Simulation summary

We ran rev-vdW-DF2 on the reaction Rh(CH2CHCHCH2)(Cp)* → Rh(cyclo[CCHCHCHCH])(CH2CHCHCH2)* + H* on Rh(211) precovered with 1.7 (Cp) per nm² (1.78 nm² cell) (remark: the layer rearranges into a higher form than its reference, and a lower one may exist; the search may have missed a lower arrangement of the layer) and found that its length of the breaking C-H bond in the transition state is 1.62 angstrom, its TS imaginary mode frequency with a frozen slab (absolute value) is 822 1/cm, its q$_{Bader}$(ads) at the TS is -0.49 e and its ΔE$_{ZPE}$‡ for the forward reaction is -0.16 eV.